Simulation summary

With r2SCAN + Landauer transport, we obtain for O_i at the (101) twin boundary in TiSi2 (C54) (2.49 solute atoms per nm², with a the shortest axis and c the longest) (remark: this method missed its lab check on pure metals' clean boundaries; may not be converged) a Δγ_GB (specific resistance change from the clean GB) of 0.344 fΩ m², a Sharvin-corrected specific resistance of 1.33 fΩ m², a mean electron reflection probability of 46.0 % and a G/A (Landauer) of 0.3471 ×10¹⁵ S/m².

Calculations on the reaction OH* + EtSH → SEt* + H2O (EtSH = ethanethiol) on SiOCH, modeled as methylated amorphous SiO2 with 2.8 Si-CH3 and 1.4 OH per nm² (1.45 nm² cell) with ωB97M-V//r2SCAN+rVV10 (remark: r2SCAN+rVV10 missed its lab check on barriers; one patch of a glass that a learned potential made; the slab may have a lower form) yield an activation barrier from the adsorbed state of 1.79 eV and an E_TS − E(separated reactants) of 1.16 eV.

Calculations on the reaction Hacac* → acac* + H* on Si-terminated IrSi(011) (axes b < a < c) (Hacac: acetylacetone (enol), acac: acetylacetonate) with harmonic transition-state theory on r2SCAN+rVV10//rev-vdW-DF2 (remark: the same calculation in rev-vdW-DF2 missed its lab check on barriers) yield a 200 °C forward rate constant, log10(k/s⁻¹) of 12.2, a 300 °C forward rate constant, log10(k/s⁻¹) of 12.3, a 400 °C forward rate constant, log10(k/s⁻¹) of 12.5, a log10 of the reverse rate constant in s⁻¹ at 300 °C, per site at unit coverages of 6.5 and a log10 of the reaction probability per gas-surface collision at 300 °C of 0.0.

Calculations on CuF on the (111) surface of copper with optB88-vdW//rev-vdW-DF2 (remark: the same calculation in rev-vdW-DF2 missed its lab check) yield an adsorbate binding energy (negative = attractive) of -2.44 eV and a ΔE_f (vs. Cu(s), HF(g), H2(g)) of 0.48 eV.

Calculations on Sn-substituted 3C-SiC (F-43m) at a doping level of 1.5×10²¹ atoms/cm³ (3.12% of C lattice positions) (periodic array of neutral dopants, at the undoped r2SCAN lattice, no spin-orbit coupling) with LAK on r2SCAN geometries (remark: not checked against measurements) yield an energy of the lowest split conduction-band-edge level in the doped crystal relative to the undoped edge of -0.402 eV, a spectral weight of the lowest level formed by splitting of the conduction band edge E_c of 31 %, a ΔE_C on doping, 2nd-lowest sublevel of the split edge of 0.105 eV and a spectral weight of the first excited sublevel of the split conduction band minimum (CBM) of 65 %.

Calculations on a Si vacancy near the interface of pseudomorphic Si0.75Ge0.25 on Si(001) (2.1 Å into the Si0.75Ge0.25 from interface 1, at a site bonded to 4 Si, Fermi level at the VBM of Si0.75Ge0.25, against Si) with HISS (remark: one site in one model; not checked against measurements) yield a formation energy of the defect with charge q = -1 of 5.27 eV and a formation energy of the defect with charge q = -2 of 6.22 eV.

Calculations on Ca3Au in Pnma (r2SCAN structure, axes c < a < b) with r2SCAN yield a Sharvin conductance per unit area through the (001) plane of 0.350 ×10¹⁵ S/m², a Sharvin conductance per unit area through the (100) plane of 0.309 ×10¹⁵ S/m², a Sharvin conductance per unit area through the (010) plane of 0.361 ×10¹⁵ S/m², a Sharvin conductance per unit area through the (110) plane of 0.346 ×10¹⁵ S/m², a Sharvin conductance per unit area through the (101) plane of 0.319 ×10¹⁵ S/m² and a Sharvin conductance per unit area through the (011) plane of 0.362 ×10¹⁵ S/m².

Calculations on the gas-phase dissociative electron attachment e⁻ + SiCpCl2 → SiCl2⁻ + Cp with ωB97M-V//ωB97X-D3(BJ) (remark: not checked against measurements) yield an E_th (thermochemical, 0 K) of 0.03 eV.

Calculations on the gas-phase dissociative ionization e⁻ + W(NtBu)2 → W(NtBu) + NtBu⁺ (rearranged) + 2 e⁻ with r2SCAN-D4//ωB97X-D3(BJ) (remark: not checked against measurements) yield an E_th (thermochemical, 0 K) of 11.42 eV.

Calculations on Rh on In's site in bixbyite In2O3 in Ia-3 (on the 8a site with 6 O neighbours at a mean 2.18 Å) with HSE06 (remark: less sure for a partly filled d or f shell; a charge may not be stable; the carriers may be the host's own; the host's gap may be too narrow) yield a transition level (2+/4+) above E_v of 0.00 eV and a transition level (2+/4+) below E_c of 2.60 eV.

With B3LYP-D4/C-PCM, we obtain for the second transition state in the aqueous cleavage of the Si-N bond of Si(NH2)2(OH)-NHSiH3 (a cluster model of silicon nitride) by H2O2 (keeping its O-O bond) (3 further explicit waters, etchant at 1 mol/L, associative path; at this point: H transfer) a Si(central)–N(leaving) bond length of 1.881 Å and an imaginary frequency magnitude of 982 1/cm.

Calculations on gaseous V(SiH3)(OH)Cl3 with ωB97X-D3(BJ) (remark: a species has a lower, rearranged form) yield a μ of 2.41 D.